Simulation summary

MS1 run on La2Pd3TiGe4 in P-4m2, neutral Pd vacancy (4-fold site), 30-atom cell, from the pure elements (remark: doubtful: it includes the strain energy of another functional's geometry) finished: ΔEf = 3.00 eV